First-principles data

compound & space group & theory & formation energy [eV/atom] \\
\hline
NbPtIn & F-43m & DFT (PBEsol) & -0.43 \\